Calculated properties

Formula, Symmetry, System, Functional, Remark, Result
PtGe, "P63/mmc, hexagonal", -, LDA, -, DOS near EF (about ±0.2 eV) 0.456 states/eV per atom; mean Fermi speed 7.436 10⁵ m/s
CoPdNi, "P3m1, trigonal", -, PBEsol, -, DOS near EF (about ±0.2 eV) 1.211 states/eV per atom; mean Fermi speed 3.050 10⁵ m/s; degree of spin polarisation around EF -71.57 %; maximum spin magnetic moment on a single atom 1.818 Bohr magnetons
VNbO4, "Cmmm, orthorhombic", "(010) biaxial strain, ε = +2%", PBE, -, DOS near EF (about ±0.2 eV) 0.588 states/eV per atom; degree of spin polarisation around EF 85.81 %; maximum spin magnetic moment on a single atom 1.578 Bohr magnetons
HfMoN2, "P-6m2, hexagonal", "+2% equibiaxial strain in (0001), other strain components zero", r2SCAN, -, DOS near EF (about ±0.2 eV) 0.592 states/eV per atom; strain energy 17.68 meV per atom; average in-plane stress (tensile positive) 12.65 GPa
SrZn2As2, "P4/nmm, tetragonal", -, PBEsol, -, DOS near EF (about ±0.2 eV) 0.256 states/eV per atom
SnTa2CGe2, "P3m1, trigonal", -, r²SCAN+rVV10, -, DOS near EF (about ±0.2 eV) 0.508 states/eV per atom
FeCoPt2B4, Pm, +0.8% biaxial strain in the (100) plane, PBE, "doubtful: the average over energy may be far from the value at the Fermi level itself, and can even change the other way", DOS near EF (about ±0.2 eV) 0.242 states/eV per atom
TiNbSi2, "Cmmm, orthorhombic", "(001) biaxial strain, ε = -2.4%", PBEsol, -, DOS near EF (about ±0.2 eV) 0.555 states/eV per atom; strain energy 10.55 meV per atom; average in-plane stress (tensile positive) -4.385 GPa
PtCu3As2, P-4m2, -, SCAN, -, DOS near EF (about ±0.2 eV) 0.356 states/eV per atom
Au, -, -, r2SCAN, -, DOS near EF (about ±0.2 eV) 0.272 states/eV per atom; mean Fermi speed 14.20 10⁵ m/s
Ga2Al2N3Sb, "Pm, monoclinic", lattice fixed to that of Ga2Al2N3As, LDA, -, DOS near EF (about ±0.2 eV) 0.159 states/eV per atom
RbSn2PCl6, "P4/mmm, tetragonal", -, PBEsol, -, DOS near EF (about ±0.2 eV) 1.396 states/eV per atom
CoNiAl2, "P4/mmm, tetragonal", -, PBE, -, DOS near EF (about ±0.2 eV) 0.458 states/eV per atom; mean Fermi speed 4.923 10⁵ m/s; degree of spin polarisation around EF 21.98 %; maximum spin magnetic moment on a single atom 0.529 Bohr magnetons
WO2, "I41/amd, tetragonal", -, r2SCAN, -, DOS near EF (about ±0.2 eV) 0.280 states/eV per atom
ordered Sc0.5In0.5Co3N, "P4/mmm, tetragonal", "-3% equibiaxial strain in (001), other strain components zero", PBEsol, -, DOS near EF (about ±0.2 eV) 0.750 states/eV per atom; degree of spin polarisation around EF -13.91 %; maximum spin magnetic moment on a single atom 0.774 Bohr magnetons; strain energy 34.60 meV per atom; average in-plane stress (tensile positive) -17.92 GPa
WVO4, "Cmmm, orthorhombic", "(001) biaxial strain, ε = -1%", r²SCAN+rVV10, -, DOS near EF (about ±0.2 eV) 0.552 states/eV per atom
Pt5PdGe2Si, "Pm, monoclinic", -, PBEsol, -, DOS near EF (about ±0.2 eV) 0.232 states/eV per atom
Hf2ZrSe3Te3, "P3m1, trigonal", "(0001) biaxial strain, ε = +1%", PBE+D3(BJ), -, DOS near EF (about ±0.2 eV) 0.207 states/eV per atom; strain energy 1.720 meV per atom; average in-plane stress (tensile positive) 1.034 GPa
B2 YZn, -, -, PBE, -, DOS near EF (about ±0.2 eV) 1.134 states/eV per atom; mean Fermi speed 3.024 10⁵ m/s; unscreened plasma energy averaged over polarisation directions 4.171 eV; orientation-averaged ρλ product 10.91 10⁻¹⁶ Ω m²
RhCo4, "R-3m, rhombohedral", uniaxially strained by +0.5% along [0001], PBEsol, -, DOS near EF (about ±0.2 eV) 1.277 states/eV per atom; degree of spin polarisation around EF -41.47 %; maximum spin magnetic moment on a single atom 1.719 Bohr magnetons; strain energy 0.275 meV per atom; uniaxial stress (tension positive) 1.946 GPa
CuScPCl, "R3m, rhombohedral", -, LDA, doubtful, DOS near EF (about ±0.2 eV) 0.922 states/eV per atom
ZrTa3Si4, "Pm, monoclinic", -, optB86b-vdW, -, DOS near EF (about ±0.2 eV) 0.536 states/eV per atom
MgGePBi, "R3m, rhombohedral", uniaxially strained by +1.6% along [1-100], PBE+D3(BJ), doubtful, DOS near EF (about ±0.2 eV) 0.383 states/eV per atom
FeZnPBr, "Pm, monoclinic", "(100) biaxial strain, ε = -0.8%", PBE, -, DOS near EF (about ±0.2 eV) 0.594 states/eV per atom; maximum spin magnetic moment on a single atom 2.649 Bohr magnetons; strain energy 0.623 meV per atom; average in-plane stress (tensile positive) -0.611 GPa